| compound | symmetry | case | theory | band gap in PBE [eV] |
|---|---|---|---|---|
| nickel indium selenide (Ni3In2Se2) | R-3m | compare: mixture | DFT (PBE) | 0.00 |
| HfZr3 | Pm-3m | compare: mixture | DFT (PBE) | 0.00 |